First-principles data

When the barium strontium vanadium oxide BaSr₂V₃O₉ (No. 164) is calculated with HSE06, the calculated band gap is 0.00 eV.

We ran r²SCAN on the cobalt nickel oxide Co₃Ni₂O₈ (No. 12) and found that its formation energy is -1.16 eV per atom.

We ran GGA-PBEsol on fluorine substituting for hydrogen (F_{H}) (next to 2 K and 4 Rb) in rubidium potassium hydride Rb₃KH₄ (No. 221) (substituted fraction x = 1/16) and found that its calculated widest gap near the Fermi level is 2.522 eV and its calculated gap between filled and empty levels is 2.522 eV.

We ran PET-OMAD-S (machine-learned potential) on Ti₂NbIn intermetallic (No. 225) and found that its bulk modulus is 125 GPa.